| compound | symmetry | case | theory | remark | density of states within about 0.2 eV of the Fermi level [states/eV per atom] |
|---|---|---|---|---|---|
| GaCuPd | - | thin film exposing the (100) face, around 8 angstroms thick, outermost copper swapped out for platinum | DFT-PBEsol | doubtful | 0.395 |
| V<sub>5</sub>TaC<sub>4</sub>(100) surface | C2/m | slab thickness = 18.4 Å | DFT-PBEsol | - | 0.746 |